Computed values

| Crystal | Space group | Theory | Volume per atom [Å3/atom] |
|---|---|---|---|
| Cd2Ge2Te3Se | R3m | r2SCAN+rVV10 | 29.2 |